DFT results

compound & system & theory & remark & initial-state ΔBE(In 1s) vs. the In mean in the defect-free film [eV] & initial-state chemical shift of the In 1s XPS binding energy from the same atom's defect-free value [eV] \\
\hline
In-Ga-Zn oxide (amorphous, 4:2:3 metal atomic ratio) & In atom (bonded to 5 O and 1 H; to 5 O without the defect; 2.14 Å from the defect) at interstitial H (charge -1; as H on metal; nearest metals In at 1.8 Å, In at 2.1 Å, Zn at 2.5 Å, Ga at 2.5 Å and Zn at 3.2 Å) & r²SCAN & not checked against measurements; a learned potential made the glass; usually not the lowest form at this charge; without the cell's charged background, about 0.2 eV higher per unit of positive charge; with the core hole its sign may differ & -0.06 & 0.01 \\
low-density a-InGaZnO$_4$ (ρ = 5.53 g/cm³) & In atom (with a share of the trapped electrons; neighbours O at 2.13, 2.14 and 2.53 Å; nearest metal Ga at 2.77 Å; 3.12 Å from the defect) at interstitial H (charge -1; as a hydroxyl; nearest metals Ga at 2.4 Å, Zn at 2.5 Å, In at 3.1 Å, Ga at 3.4 Å and Zn at 3.6 Å) & r²SCAN & not checked against measurements; a learned potential made the glass; metals trap two of the electrons, and in HSE06 such forms are almost never as stable as charge +1; includes a lasting rearrangement of the glass; without the cell's charged background, about 0.2 eV higher per unit of positive charge; with the core hole its sign may differ & 0.48 & 0.53 \\
In-Ga-Zn oxide (amorphous, 4:1:1 metal atomic ratio) & In atom (bonded to 5 O; 3.63 Å from the defect) at an O vacancy (charge 0; the missing O was bonded to 4 In; nearest metals In at 1.7 Å, In at 1.9 Å, In at 2.4 Å, In at 2.7 Å and In at 3.5 Å) & r²SCAN & not checked against measurements; a learned potential made the glass; with the core hole its sign may differ & 0.51 & 0.13 \\
In-Ga-Zn oxide (amorphous, 1:1:2 metal atomic ratio) & In atom (bonded to 5 O and 1 H; to 5 O without the defect; 1.91 Å from the defect) at interstitial H (charge -1; as H on metal; nearest metals Zn at 1.7 Å, In at 1.9 Å, Zn at 3.2 Å, Ga at 3.3 Å and Ga at 3.3 Å) & r²SCAN & not checked against measurements; a learned potential made the glass; usually not the lowest form at this charge; without the cell's charged background, about 0.2 eV higher per unit of positive charge; with the core hole its sign may differ & 0.13 & -0.17 \\